Computed values

Pb2Pt2SSe3 in P4mm | LDA | volume: 21 Å³/atom
tetragonal ZnRu6Fe in P4/mmm | PBEsol | formation energy: 0.2 eV/atom
KAg2PCl6 in R3, +3% biaxial strain in the (0001) plane, other dimensions held | r²SCAN50 | calculated band gap: 6.8 eV
tetragonal PbSnMo6 in P4/mmm | HSE06 | elastic constant C33: 283.5 GPa | elastic constant C44: 131.4 GPa | Poisson's ratio (Hill average): 0.352 | longitudinal speed of sound in a polycrystal: 5.405 km/s | transverse speed of sound in a polycrystal: 2.580 km/s | elastic Debye temperature: 338.1 K
LuNiGa5 in P4/mmm, +1.5% biaxial strain in the (001) plane | PET-MAD-S 1.6 (machine-learned potential) | energy relative to the unstrained cell: 3.370 meV/atom | mean in-plane stress, positive in tension: 2.116 GPa
tetragonal TaYGe in P4/nmm | LDA (remark: doubtful: the average over energy may be far from the value at the Fermi level itself, and can even change the other way) | density of states within about 0.2 eV of the Fermi level: 1.002 states/eV per atom
tetragonal Au2Mg2Ba in I4/mmm, +1.5% strain applied along the [001] axis | HSE06 | density of states within about 0.2 eV of the Fermi level: 0.365 states/eV per atom
tetragonal ordered Mo0.5W0.5 in P4/nmm | HSE06 | density of states within about 0.2 eV of the Fermi level: 0.402 states/eV per atom | mean Fermi velocity: 6.108 10⁵ m/s
ZrSeTe in P-1 | LDA | density of states within about 0.4 eV of the Fermi level: 0.230 states/eV per atom
triclinic CH2As4 in P1 | PET-OMat-S+D3(BJ) (machine-learned potential) (remark: doubtful: it relaxed to a cell whose proportions differ from the given one's by over 8%; without LO-TO splitting) | highest zone-center phonon frequency: 2995 cm-1
monoclinic C20H28I2O4 in P2_1/c | rVV10 | density: 1.805 g/cm³ | mean distance to the nearest neighbour: 1.210 Å | lattice constant b: 14.43 Å | β of the conventional cell: 106.4 ° | mean distance from the I site to its first shell of neighbours: 2.128 Å
tetragonal Pt2RhFe5 in I4/mmm, ε_biax = +1% in the (001) plane | MACE-MPA-0 (machine-learned potential) | volume: 14 Å³/atom
CdHgZnSe3 in P3m1 | PBEsol | shear modulus (Hill average): 17.28 GPa | Young's modulus (Hill average): 46.88 GPa | elastic constant C11: 79.25 GPa | elastic constant C12: 40.70 GPa | elastic constant C13: 39.17 GPa | elastic constant C33: 94.66 GPa
triclinic C10H8BI2N2 in P-1 | LDA | volume: 12 Å³/atom
tetragonal Pd2PuSi2 in I4/mmm | LDA | density of states within about 0.4 eV of the Fermi level: 1.724 states/eV per atom | largest spin moment on one atom: 4.954 μB
U2CoPtSn in Pmc21 | PBEsol+SOC (remark: doubtful) | calculated band gap: 0.0 eV
V8Hg in I4/mmm | PBEsol | density of states within about 0.2 eV of the Fermi level: 1.186 states/eV per atom
Mg3ZnN2O in P4/mmm | HSE06 | bulk modulus: 130 GPa
tetragonal Ag2Cr in I4/mmm | PBEsol+SOC | net magnetic moment: 0.0 μB/atom
orthorhombic GaFeMn14 in Amm2 | SevenNet-0 (machine-learned potential) | shear modulus (Hill average): 45.03 GPa | Young's modulus (Hill average): 126.4 GPa | Poisson's ratio (Hill average): 0.403 | longitudinal speed of sound in a polycrystal: 5.739 km/s | transverse speed of sound in a polycrystal: 2.311 km/s | elastic Debye temperature: 350.2 K
cubic RhBaRbF6 in F-43m | WC | volume: 15 Å³/atom
Ti5Fe4Rh in P4/mmm | TM | net magnetic moment: 0.0 μB/atom
monoclinic C5H5ClIN in P2_1/m | r²SCAN+D3(BJ) (remark: doubtful) | mean electron effective mass: 2.72 m_e
trigonal CdScCsCl6 in P312 | LDA | calculated smallest direct gap: 3.427 eV